Calculated properties

At the DFT (r2SCAN) level, Sc4Ru7As6 in No. 229 shows a Sc 3d electron count per atom (filled states) of 1.8, a DOS-weighted average of E − EF over occupied Sc 3d states of -2.97 eV, a Ru 4d electron count per atom (filled states) of 7.4, a DOS-weighted average of E − EF over occupied Ru 4d states of -2.70 eV, an As 4s electron count per atom (filled states) of 1.5 and a DOS-weighted average of E − EF over occupied As 4s states of -12.36 eV. At the DFT (r2SCAN) level, AgPH2Se4 in No. 1 shows an Ag 4d electron count per atom (filled states) of 9.9, a centre of gravity of the occupied Ag 4d states with respect to the top of the valence band of -3.00 eV, a P 3p electron count per atom (filled states) of 3.0, a H 1s electron count per atom (filled states) of 0.6, a centre of gravity of the occupied H 1s states with respect to the top of the valence band of -5.47 eV and a Se 4p electron count per atom (filled states) of 4.4. According to DFT (r2SCAN), GdYbRh2B2N2 in No. 99 has a Gd 5d electron count per atom (filled states) of 1.6, a DOS-weighted average of E − EF over occupied Gd 5d states of -3.80 eV, a Gd 4f electron count per atom (filled states) of 7.1, a DOS-weighted average of E − EF over occupied Gd 4f states of -5.12 eV, an Yb 5d electron count per atom (filled states) of 1.4 and a DOS-weighted average of E − EF over occupied Yb 5d states of -3.96 eV. At the DFT (r2SCAN) level, TiTa2Rh5 in Pbam shows a Ti 3d electron count per atom (filled states) of 2.7, a DOS-weighted average of E − EF over occupied Ti 3d states of -3.03 eV, a Ta 5d electron count per atom (filled states) of 3.7, a DOS-weighted average of E − EF over occupied Ta 5d states of -3.78 eV, a Rh 4d electron count per atom (filled states) of 8.3 and a DOS-weighted average of E − EF over occupied Rh 4d states of -3.49 eV. According to DFT (r2SCAN), Mo3Ir in No. 223 has a Mo 4d electron count per atom (filled states) of 5.2, a DOS-weighted average of E − EF over occupied Mo 4d states of -2.98 eV, an Ir 5d electron count per atom (filled states) of 7.8 and a DOS-weighted average of E − EF over occupied Ir 5d states of -3.89 eV. According to r²SCAN+U, AgMnF4 in I41md has an Ag 4d electron count per atom (filled states) of 9.9, a centre of gravity of the occupied Ag 4d states with respect to the top of the valence band of -1.13 eV, a Mn 3d electron count per atom (filled states) of 4.8, a centre of gravity of the occupied Mn 3d states with respect to the top of the valence band of -4.36 eV, a F 2p electron count per atom (filled states) of 5.7 and a centre of gravity of the occupied F 2p states with respect to the top of the valence band of -4.66 eV. According to DFT (r2SCAN), ScAuZnGa in F-43m has a Ga 4s electron count per atom (filled states) of 1.4, a DOS-weighted average of E − EF over occupied Ga 4s states of -6.81 eV, a Ga 4p electron count per atom (filled states) of 2.8 and a DOS-weighted average of E − EF over occupied Ga 4p states of -3.41 eV. At the DFT (r2SCAN) level, Ta2Nb in No. 139 shows a Ta 5d electron count per atom (filled states) of 4.0, a DOS-weighted average of E − EF over occupied Ta 5d states of -1.68 eV, a Nb 4d electron count per atom (filled states) of 4.3 and a DOS-weighted average of E − EF over occupied Nb 4d states of -1.68 eV. At the r²SCAN+U level, BaFe2F8 in No. 5 shows a Ba 5p electron count per atom (filled states) of 6.0, a centre of gravity of the occupied Ba 5p states with respect to the top of the valence band of -8.77 eV, a Fe 3d electron count per atom (filled states) of 5.5, a centre of gravity of the occupied Fe 3d states with respect to the top of the valence band of -4.96 eV, a F 2p electron count per atom (filled states) of 5.7 and a centre of gravity of the occupied F 2p states with respect to the top of the valence band of -2.02 eV. According to DFT (r2SCAN), Mg3RhSn in No. 63 has a Rh 4d electron count per atom (filled states) of 8.8, a DOS-weighted average of E − EF over occupied Rh 4d states of -2.47 eV, a Sn 5s electron count per atom (filled states) of 1.7, a DOS-weighted average of E − EF over occupied Sn 5s states of -7.85 eV, a Sn 5p electron count per atom (filled states) of 3.7 and a DOS-weighted average of E − EF over occupied Sn 5p states of -3.01 eV. According to DFT (r2SCAN), CsCl-type LuAu has a Lu 5d electron count per atom (filled states) of 2.2, a DOS-weighted average of E − EF over occupied Lu 5d states of -2.99 eV, a Lu 4f electron count per atom (filled states) of 14, a DOS-weighted average of E − EF over occupied Lu 4f states of -5.50 eV, an Au 5d electron count per atom (filled states) of 9.5 and a DOS-weighted average of E − EF over occupied Au 5d states of -5.21 eV. According to DFT (r2SCAN), CaZn2Ti8O19 in P1 has a Zn 3d electron count per atom (filled states) of 9.9, a centre of gravity of the occupied Zn 3d states with respect to the top of the valence band of -4.09 eV, a Ti 3d electron count per atom (filled states) of 1.9, a centre of gravity of the occupied Ti 3d states with respect to the top of the valence band of -3.18 eV, an O 2p electron count per atom (filled states) of 5.0 and a centre of gravity of the occupied O 2p states with respect to the top of the valence band of -2.37 eV. According to r²SCAN+rVV10, C10H11Cl2NO2 in No. 7 has a N 2p electron count per atom (filled states) of 1.8, a centre of gravity of the occupied N 2p states with respect to the top of the valence band of -8.08 eV, a Cl 3p electron count per atom (filled states) of 5.1 and a centre of gravity of the occupied Cl 3p states with respect to the top of the valence band of -2.32 eV. According to DFT (r2SCAN), VNi9Sb2 in No. 123 has a Sb 5p electron count per atom (filled states) of 3.6 and a DOS-weighted average of E − EF over occupied Sb 5p states of -5.43 eV. At the DFT (r2SCAN) level, Ag3ZnGaAl in P21/m shows a Ga 4p electron count per atom (filled states) of 2.4, a DOS-weighted average of E − EF over occupied Ga 4p states of -4.30 eV, an Al 3p electron count per atom (filled states) of 2.4 and a DOS-weighted average of E − EF over occupied Al 3p states of -4.16 eV. At the DFT (r2SCAN) level, KBeInF6 in No. 11 shows a F 2p electron count per atom (filled states) of 5.6 and a centre of gravity of the occupied F 2p states with respect to the top of the valence band of -1.39 eV. At the r²SCAN+rVV10 level, SrIrSb2 in No. 71 shows an Ir 5d electron count per atom (filled states) of 8.3, a DOS-weighted average of E − EF over occupied Ir 5d states of -2.87 eV, a Sb 5s electron count per atom (filled states) of 1.7, a DOS-weighted average of E − EF over occupied Sb 5s states of -9.90 eV, a Sb 5p electron count per atom (filled states) of 3.6 and a DOS-weighted average of E − EF over occupied Sb 5p states of -3.52 eV. At the r²SCAN+rVV10 level, C14H12Br2N8O4Pd in P-1 shows a Pd 4d electron count per atom (filled states) of 8.7, a centre of gravity of the occupied Pd 4d states with respect to the top of the valence band of -1.78 eV, a C 2p electron count per atom (filled states) of 2.3, a centre of gravity of the occupied C 2p states with respect to the top of the valence band of -6.48 eV, an O 2p electron count per atom (filled states) of 4.6 and a centre of gravity of the occupied O 2p states with respect to the top of the valence band of -4.07 eV. At the r²SCAN+rVV10 level, Ge4Sb2Te7 (GST-427) in No. 166 shows a Ge 4s electron count per atom (filled states) of 1.9, a centre of gravity of the occupied Ge 4s states with respect to the top of the valence band of -7.61 eV, a Ge 4p electron count per atom (filled states) of 2.2, a Sb 5s electron count per atom (filled states) of 1.9, a centre of gravity of the occupied Sb 5s states with respect to the top of the valence band of -9.30 eV and a Sb 5p electron count per atom (filled states) of 2.8. At the r²SCAN+U level, Rb2AgCoO4 in No. 38 shows an O 2p electron count per atom (filled states) of 5.0 and a centre of gravity of the occupied O 2p states with respect to the top of the valence band of -2.05 eV. According to DFT (r2SCAN), Pd3CuBe2 in No. 123 has a Pd 4d electron count per atom (filled states) of 9.3, a DOS-weighted average of E − EF over occupied Pd 4d states of -3.70 eV, a Cu 3d electron count per atom (filled states) of 9.8 and a DOS-weighted average of E − EF over occupied Cu 3d states of -2.31 eV. According to r²SCAN+U, Ba3Fe2ZrO9 in No. 164 has an O 2p electron count per atom (filled states) of 5.1 and a DOS-weighted average of E − EF over occupied O 2p states of -2.02 eV. At the DFT (r2SCAN) level, Ni2ZnGa in No. 225 shows a Ga 4p electron count per atom (filled states) of 2.9 and a DOS-weighted average of E − EF over occupied Ga 4p states of -4.31 eV. At the r²SCAN+rVV10 level, monoclinic cesium tin chloride shows a Cs 5p electron count per atom (filled states) of 6.0, a centre of gravity of the occupied Cs 5p states with respect to the top of the valence band of -6.95 eV, a Sn 5s electron count per atom (filled states) of 1.8, a centre of gravity of the occupied Sn 5s states with respect to the top of the valence band of -4.45 eV, a Sn 5p electron count per atom (filled states) of 1.5 and a Cl 3p electron count per atom (filled states) of 5.5. At the r²SCAN+rVV10 level, C4H2BrIN2 in No. 62 shows a C 2p electron count per atom (filled states) of 2.5, a centre of gravity of the occupied C 2p states with respect to the top of the valence band of -5.57 eV, a H 1s electron count per atom (filled states) of 0.7, a centre of gravity of the occupied H 1s states with respect to the top of the valence band of -6.58 eV, a N 2p electron count per atom (filled states) of 3.6 and a centre of gravity of the occupied N 2p states with respect to the top of the valence band of -4.08 eV. According to DFT (r2SCAN), ZrGe2O6 in C2/c has an O 2p electron count per atom (filled states) of 5.0 and a centre of gravity of the occupied O 2p states with respect to the top of the valence band of -1.96 eV. According to DFT (r2SCAN), CeCd(PO4)2 in No. 119 has a Ce 5d electron count per atom (filled states) of 1.4, a centre of gravity of the occupied Ce 5d states with respect to the top of the valence band of -3.65 eV, a Ce 4f electron count per atom (filled states) of 0.8, a centre of gravity of the occupied Ce 4f states with respect to the top of the valence band of -1.46 eV, a Cd 4d electron count per atom (filled states) of 10 and a centre of gravity of the occupied Cd 4d states with respect to the top of the valence band of -5.76 eV. At the DFT (r2SCAN) level, Cs2AuIF8 in No. 71 shows a F 2p electron count per atom (filled states) of 5.6 and a centre of gravity of the occupied F 2p states with respect to the top of the valence band of -3.65 eV. At the DFT (r2SCAN) level, Ba4Ag3Au in No. 6 shows a Ba 5p electron count per atom (filled states) of 6.0, a DOS-weighted average of E − EF over occupied Ba 5p states of -14.44 eV, an Ag 4d electron count per atom (filled states) of 9.9, a DOS-weighted average of E − EF over occupied Ag 4d states of -4.98 eV, an Au 5d electron count per atom (filled states) of 9.8 and a DOS-weighted average of E − EF over occupied Au 5d states of -4.54 eV. According to DFT (r2SCAN), SrPtPuO6 in P-31c has a Pt 5d electron count per atom (filled states) of 7.5, a centre of gravity of the occupied Pt 5d states with respect to the top of the valence band of -4.21 eV, a Pu 6d electron count per atom (filled states) of 1.5, a centre of gravity of the occupied Pu 6d states with respect to the top of the valence band of -4.45 eV, a Pu 5f electron count per atom (filled states) of 4.8 and a centre of gravity of the occupied Pu 5f states with respect to the top of the valence band of -1.97 eV. According to DFT (r2SCAN), PtV3O9 in No. 15 has a Pt 5d electron count per atom (filled states) of 7.6, a DOS-weighted average of E − EF over occupied Pt 5d states of -4.94 eV, a V 3d electron count per atom (filled states) of 3.0, a DOS-weighted average of E − EF over occupied V 3d states of -5.48 eV, an O 2p electron count per atom (filled states) of 4.8 and a DOS-weighted average of E − EF over occupied O 2p states of -4.93 eV. At the DFT (r2SCAN) level, La3Zr2TaN6 in C2/m shows a Ta 5d electron count per atom (filled states) of 2.8, a DOS-weighted average of E − EF over occupied Ta 5d states of -4.59 eV, a N 2p electron count per atom (filled states) of 4.0 and a DOS-weighted average of E − EF over occupied N 2p states of -4.03 eV.